DFT results

CdMg5S6 (space group C2/m, monoclinic) was studied in r²SCAN, where its E_f equals -1.51 eV per atom. Within r²SCAN+rVV10, the Ge3W4Te8I6 (11-24) surface (space group P312, trigonal) (remark: perhaps lowered by a distortion) is found to have a γ_surf of 0.44 J/m². Within r²SCAN, ordered ZnTe0.5S0.5 (space group Cm, monoclinic) is found to have a density of 5.08 g/cc, a signed distance to the hull of all other phases (positive above) of 50 meV/atom and an atomization energy per atom of 2.77 eV per atom. Within r²SCAN+rVV10, VNaO3 (space group R3c, rhombohedral) is found to have a magnetization M of 0.00 Bohr magnetons per atom.